1. Zn<sub>5</sub>La [#216]: r²SCAN density of states N(E) averaged over approximately E<sub>F</sub> ± 0.2 eV 0.398 states/eV per atom
2. WMoCo [Imm2]: GGA-PBEsol density of states N(E) averaged over approximately E<sub>F</sub> ± 0.2 eV 1.226 states/eV per atom, mean Fermi speed 2.547 10⁵ m/s, polycrystalline shear modulus in the Voigt-Reuss-Hill approximation 47.92 GPa, VRH-averaged elastic modulus E 135.8 GPa, polycrystalline Poisson's ratio ν (Hill average) 0.417, aggregate compressional wave velocity V<sub>P</sub> 4.981 km/s
3. Co<sub>3</sub>Cr<sub>2</sub>Mn [#12]: r²SCAN density of states N(E) averaged over approximately E<sub>F</sub> ± 0.2 eV 0.901 states/eV per atom
4. Y2MnNi4As3 [P-4m2], on the lattice of Y2MnNi4P3: HSE density of states N(E) averaged over approximately E<sub>F</sub> ± 0.2 eV 0.326 states/eV per atom, spin polarization near E<sub>F</sub> 1.06 %, max. atomic spin moment m<sub>s</sub> 3.825 μB
5. Fe2GaC [P63/mmc]: SCAN (remark: not the ground state) density of states N(E) averaged over approximately E<sub>F</sub> ± 0.2 eV 0.611 states/eV per atom, spin polarization near E<sub>F</sub> -53.76 %, max. atomic spin moment m<sub>s</sub> 1.629 μB
6. AuCaO<sub>2</sub> [#65]: GAM density of states N(E) averaged over approximately E<sub>F</sub> ± 0.2 eV 0.083 states/eV per atom, polycrystalline shear modulus in the Voigt-Reuss-Hill approximation 38.94 GPa, VRH-averaged elastic modulus E 102.4 GPa, polycrystalline Poisson's ratio ν (Hill average) 0.315, aggregate compressional wave velocity V<sub>P</sub> 4.362 km/s, polycrystalline transverse sound velocity 2.267 km/s
7. Zn<sub>2</sub>Rh<sub>3</sub>As [#164]: GGA-PBEsol density of states N(E) averaged over approximately E<sub>F</sub> ± 0.2 eV 0.390 states/eV per atom
8. Cd2InVAs4 [I-4], +0.75% biaxial strain in the (001) plane: GGA-PBEsol density of states N(E) averaged over approximately E<sub>F</sub> ± 0.2 eV 0.189 states/eV per atom, ΔE vs. the undeformed cell 0.462 meV atom⁻¹, mean in-plane stress σ<sub>∥</sub> (positive = tensile) 0.393 GPa
9. LuFe2CoC [P4/mmm], on the lattice of ScFe2CoC: HSE (remark: doubtful: a control may not isolate what it is meant to, or may not be quite as described) density of states N(E) averaged over approximately E<sub>F</sub> ± 0.2 eV 0.300 states/eV per atom, spin polarization near E<sub>F</sub> -76.50 %, c<sub>11</sub> 228.6 GPa, c<sub>12</sub> 76.23 GPa, c<sub>13</sub> 110.6 GPa, c<sub>33</sub> 287.2 GPa
10. Hg<sub>8</sub>Pt [#139]: r²SCAN density of states N(E) averaged over approximately E<sub>F</sub> ± 0.2 eV 0.419 states/eV per atom
11. diantimony triselenide [#166], under an applied pressure of 2 GPa: LDA (remark: doubtful) density of states N(E) averaged over approximately E<sub>F</sub> ± 0.2 eV 0.451 states/eV per atom
12. TaK<sub>2</sub>Br<sub>6</sub> [#225]: MS2 density of states N(E) averaged over approximately E<sub>F</sub> ± 0.2 eV 0.996 states/eV per atom
13. antimony dioxide [#141], in the unit cell of BiO<sub>2</sub>: HSE density of states N(E) averaged over approximately E<sub>F</sub> ± 0.2 eV 0.132 states/eV per atom
14. Ag<sub>2</sub>Ca [#74], under biaxial strain of +2% in the (001) plane: TPSS (remark: doubtful: the k-mesh, or the interpolation on it, may be too coarse) density of states N(E) averaged over approximately E<sub>F</sub> ± 0.2 eV 0.398 states/eV per atom
15. PtHf<sub>3</sub> [#223]: GGA-PBEsol density of states N(E) averaged over approximately E<sub>F</sub> ± 0.2 eV 1.103 states/eV per atom, polycrystalline shear modulus in the Voigt-Reuss-Hill approximation 41.16 GPa, VRH-averaged elastic modulus E 113.5 GPa, c<sub>11</sub> 264.5 GPa, c<sub>12</sub> 102.3 GPa, c<sub>44</sub> 25.18 GPa
16. GaIr<sub>2</sub>Fe<sub>4</sub>Ge [#115]: HSE density of states N(E) averaged over approximately E<sub>F</sub> ± 0.2 eV 0.244 states/eV per atom, spin polarization near E<sub>F</sub> 26.35 %, max. atomic spin moment m<sub>s</sub> 3.406 μB
17. In<sub>2</sub>AgAuNi [#156], uniaxial strain ∥ [11-20]: -3%, transverse dimensions constant: GGA-PBEsol density of states N(E) averaged over approximately E<sub>F</sub> ± 0.2 eV 0.461 states/eV per atom, ΔE vs. the undeformed cell 7.863 meV atom⁻¹, σ (uniaxial, tension positive) -4.470 GPa
18. LaOSe2Te [P4/nmm, no. 129]: r²SCAN density of states N(E) averaged over approximately E<sub>F</sub> ± 0.2 eV 0.149 states/eV per atom
19. CuCo<sub>7</sub>N<sub>2</sub> [#123]: MVS density of states N(E) averaged over approximately E<sub>F</sub> ± 0.2 eV 0.716 states/eV per atom, spin polarization near E<sub>F</sub> -80.12 %, max. atomic spin moment m<sub>s</sub> 2.092 μB
20. In<sub>4</sub>N<sub>2</sub>AsSb [#115], +1% uniaxial strain parallel to [100]: r²SCAN density of states N(E) averaged over approximately E<sub>F</sub> ± 0.2 eV 0.231 states/eV per atom, ΔE vs. the undeformed cell 0.262 meV atom⁻¹, σ (uniaxial, tension positive) 0.484 GPa
21. Ti4W5 [I4/mmm], +3.6% uniaxial strain along [100]: r2SCAN-L density of states N(E) averaged over approximately E<sub>F</sub> ± 0.2 eV 1.216 states/eV per atom
22. La<sub>2</sub>Mn<sub>2</sub>CGa<sub>2</sub> [#12]: AM05 density of states N(E) averaged over approximately E<sub>F</sub> ± 0.2 eV 0.877 states/eV per atom, spin polarization near E<sub>F</sub> -42.96 %, max. atomic spin moment m<sub>s</sub> 1.624 μB
23. Hf5Te4 [I4/m], +1% biaxial strain in the (001) plane, other dimensions held: r²SCAN density of states N(E) averaged over approximately E<sub>F</sub> ± 0.2 eV 0.542 states/eV per atom, ΔE vs. the undeformed cell 2.747 meV atom⁻¹, mean in-plane stress σ<sub>∥</sub> (positive = tensile) 1.757 GPa
24. Sc2InSe [R-3m]: vdW-DF-C09 density of states N(E) averaged over approximately E<sub>F</sub> ± 0.2 eV 0.561 states/eV per atom, mean Fermi speed 3.815 10⁵ m/s
25. NiCrSb2 [P63/mmc]: optB86b-vdW (remark: not the ground state) density of states N(E) averaged over approximately E<sub>F</sub> ± 0.2 eV 0.722 states/eV per atom, spin polarization near E<sub>F</sub> 1.38 %, max. atomic spin moment m<sub>s</sub> 3.199 μB
26. Ni<sub>3</sub>S [#12], under an applied pressure of 5 GPa: SOGGA density of states N(E) averaged over approximately E<sub>F</sub> ± 0.2 eV 0.899 states/eV per atom
27. CuAg<sub>9</sub> [#83], under biaxial strain of +3% in the (100) plane: N12 density of states N(E) averaged over approximately E<sub>F</sub> ± 0.2 eV 0.272 states/eV per atom
28. Mo<sub>2</sub>V [#11]: r²SCAN density of states N(E) averaged over approximately E<sub>F</sub> ± 0.2 eV 0.598 states/eV per atom
29. CaLaIn4 [F-43m]: LDA density of states N(E) averaged over approximately E<sub>F</sub> ± 0.2 eV 0.703 states/eV per atom
30. Pd<sub>5</sub>YSe [#123]: revTPSS density of states N(E) averaged over approximately E<sub>F</sub> ± 0.2 eV 0.451 states/eV per atom
31. Al<sub>4</sub>Co<sub>3</sub> [#139], under biaxial strain of +1.5% in the (001) plane: HSE density of states N(E) averaged over approximately E<sub>F</sub> ± 0.2 eV 0.172 states/eV per atom, spin polarization near E<sub>F</sub> 29.32 %, max. atomic spin moment m<sub>s</sub> 1.653 μB
32. Al<sub>5</sub>AgTi<sub>4</sub> [#123]: AM05 density of states N(E) averaged over approximately E<sub>F</sub> ± 0.2 eV 0.753 states/eV per atom